With DD-r2SCANH, we obtain for monoclinic ScGa5N6 (Cm) a computed band gap of 3.85 eV.

Experimentally, Al2O3 (α, R-3c) has a thermal conductivity of 30 W/(m K) (298 K). With DFT-PBEsol, we obtain for θ-aluminum oxide a lowest optical phonon at the zone centre (negative if imaginary) of 187.4 cm⁻¹, a mean lattice thermal conductivity at 300 K of 34.97 W/(m K) and a mean lattice thermal conductivity at 300 K with a single isotope of each element of 35.02 W/(m K).

Calculations on SiTe (P63/mmc) with DFT (LDA) yield a density of states within about 0.2 eV of the Fermi level of 0.348 states/eV per atom, a mean Fermi velocity of 7.504 10⁵ m/s and an energy relative to the Cmc21 structure of 209.8 meV/atom.

With DFT-r2SCAN, we obtain for monoclinic K2ZnPbO4 (P2/m) a volume of 14.2 Å³ per atom.

With DFT-HSE06, we obtain for rhombohedral MgSrF2 (R-3m) an elastic constant C44 of 21.23 GPa.

Calculations on rhombohedral InGa3P3As (R3m) (-1.5% (0001) biaxial strain) with DFT-PBEsol yield a volume of 21.5 Å³ per atom.

Calculations on tetragonal NbAu4 (I4/m) with DFT-PBEsol yield a lowest optical phonon at the zone centre (negative if imaginary) of 82.38 cm⁻¹.

With rVV10, we obtain for monoclinic NbHgI4 (C2/m) a lowest optical phonon at the zone centre (negative if imaginary) of 26.16 cm⁻¹.

With optB86b-vdW, we obtain for tetragonal WPt4 (I4/m) a volume of 15.3 Å³ per atom.

Calculations on Cs2AgGaCl6 (Fm-3m) with evGW0@r2SCAN yield a computed smallest direct gap of 3.248 eV.

With DFT-HSE06, we obtain for triclinic ScPOTeSe2 (P1) a computed band gap of 1.62 eV.

Calculations on monoclinic PbCdSn2S4 (C2/m) with PET-OMat-S (machine-learned potential) yield a shear modulus (Hill average) of 18.52 GPa, a Young's modulus (Hill average) of 46.92 GPa, a Poisson's ratio (Hill average) of 0.267, a longitudinal speed of sound in a polycrystal of 3.192 km/s, a transverse speed of sound in a polycrystal of 1.801 km/s and an elastic Debye temperature of 204.2 K.